Computed values

At the r2SCAN level, ZnMg<sub>4</sub>S<sub>3</sub>Se<sub>2</sub> [Cm] shows an effective mass of electrons of 0.24 m_e.